First-principles data

DFT-r2SCAN gives Zn15Hf16OsO48 in P1 a net spin moment of 0.00 μ_B/atom.
DFT-r2SCAN gives CsSc8ThGe2N6 in Pmmn a net spin moment of 0.00 μ_B/atom.
DFT-r2SCAN predicts that a (101)-oriented surface of tetragonal Li2CuAsS4 in I-4, tetragonal (remark: may be polar) has a surface energy per unit area of 0.56 J/m^2.
DFT-HSE06 gives triclinic VPO2F6 in P1, triclinic a calculated direct gap Eg^dir of 5.15 eV.